Computed values

According to GGA-PBE, SnGe (space group P2/c) has a volume of 23.9 Å³/atom. At the PW91 level, Fe5Ti3 (space group Im-3m) shows a density of states within about 0.2 eV of the Fermi level of 0.631 states/eV per atom, a spin polarisation near the Fermi level of 43.57 % and a largest spin moment on one atom of 2.382 μB. At the GGA-PBEsol level, Sc3LuLa4O12 (space group P-1) (+3% shear, axes [010] and [100]) shows an energy relative to the unstrained cell of 3.012 meV/atom and a shear stress of 2.396 GPa. At the GFN1-xTB (tight binding) level, SnGeC14 (space group Amm2) shows a transverse speed of sound in a polycrystal of 6.920 km/s and an elastic Debye temperature of 1183 K. According to GGA-PBEsol, Ba3Si6N4O9 (space group P3) ((0001)-plane biaxial strain: +3%) has a calculated smallest direct gap of 4.391 eV. According to r2SCAN+rVV10, Co3NiSi8 (space group C2/m) (+1% uniaxial strain along [010]) has a density of states within about 0.4 eV of the Fermi level of 0.264 states/eV per atom. According to GGA-PBE, In4Cu (space group Ccce) has a lowest optical phonon at the zone centre (negative if imaginary) of 32.35 cm⁻¹. According to r²SCAN, MnNiSrAs2 (space group I-4m2) has a volume of 19.8 Å³/atom.